DFT results

At the hybrid DFT (HSE06) level, Se substituting for S in free-standing monolayer 1T-HfS<sub>2</sub> (remark: such sites, shapes and spins missed their lab check) shows a net magnetic moment from spin at q = +2 of 0.0 μB, a nearest-neighbour Se–S distance in charge state +2 of 2.25 Å, a Bader charge on Se (q = +2) of -0.38 e, a net magnetic moment from spin at q = 0 of 0.0 μB, a nearest-neighbour Se–Hf distance in charge state 0 of 2.68 Å and a Bader charge on Se (q = 0) of -1.05 e.